{"formula": "Si at the [1̄11] Σ13 (431) symmetric tilt grain boundary in bcc Mo", "case": "solute replacing Mo at 2.9 Å from the GB plane, coverage of 1 atom per 1.01 nm²", "xc": "DFT-r2SCAN", "remark": "this method missed its lab check", "segregation energy from substitutional solution in bulk molybdenum (negative when the solute is bound) [eV]": -0.08}